Calculated properties

RPBE//rev-vdW-DF2 predicts that the reaction MoCl5* + B* → MoCl4* + BCl* on the Mo(321) surface (remark: the barrier may be far too high, as the path may not begin at the reactant's lowest pose; further bonds break past the saddle) has an activation barrier from reactants adsorbed at infinite separation of 1.02 eV.
r²SCAN+rVV10//rev-vdW-DF2 predicts that protonation of adsorbed acac by HCOOH* to form Hacac* and HCOO* on Ru(10-11) (Hacac: acetylacetone (enol), acac: acetylacetonate) (remark: the same calculation in rev-vdW-DF2 missed its lab check) has an activation barrier from reactants adsorbed at infinite separation of 0.59 eV.